* BiRb₃, thin film exposing the (110) face, about 10 Å thick: r2SCAN meta-GGA electron affinity 2.46 eV
* monoclinic ZnCdMg₄O₆ [C2/m], neutral Zn on the Mg site (site 1 of 2), 24-atom cell, from the pure elements: DFT-LDA (remark: doubtful: it includes the strain energy of another functional's geometry) formation energy 2.69 eV
* CaAgGa4 [C2/m], (110) surface, 15.3 Å film: DFT-LDA calculated band gap 0.00 eV
* double perovskite Ba2YSbO6 [Fm-3m], Bi substituting for Sb, 1 in 4: HSE06 hybrid DFT calculated widest gap near the Fermi level 3.922 eV, calculated gap between filled and empty levels 3.922 eV